Simulation summary

Task: estimate the r²SCAN+U result for Na6CoCl8 (R-3m, No. 166).
Answer: volume per atom 22.9 Å^3/atom

Q: What does r²SCAN+rVV10 give for InAl3Sb4 (P-43m)?
A: The volume per atom is 30.4 Å^3/atom.

Q: What does DFT-r2SCAN give for CuAu9In2 (P4/mmm, No. 123)?
A: The volume per atom is 17.6 Å^3/atom.

Task: estimate the DFT-r2SCAN result for Sc2Rh12Si7 (P-3, No. 147).
Answer: volume per atom 14.4 Å^3/atom

Task: estimate the DFT-r2SCAN result for MgZrPtAu (F-43m, No. 216).
Answer: volume per atom 18.0 Å^3/atom

Q: What does r²SCAN+rVV10 give for LiAgSn2Br6 (R3, No. 146)?
A: The volume per atom is 30.0 Å^3/atom.

Task: estimate the DFT-r2SCAN result for Sc2RuInC (P4/mmm).
Answer: volume per atom 16.6 Å^3/atom

Q: What does DFT-r2SCAN give for MgZr2Pd2 (P4/mbm, No. 127)?
A: The volume per atom is 19.3 Å^3/atom.